Calculated properties

Task: estimate the DFT-PBEsol result for the band of the bend of OH bonded to Hf and Si (one mode per cell) at the reacting site after the step O-HfBr3* + H2O → O-HfBr2(OH)* + HBr (earlier: HfBr4 binds at O-H and loses Br as HBr) on (101) surface of α-cristobalite SiO<sub>2</sub> with 4.9 Q³ silanols/nm² (1.6 nm² cell) (remark: such values missed their lab check in r2SCAN+rVV10; the product may have lower forms).
Answer: ω<sub>harm</sub> 914 cm⁻¹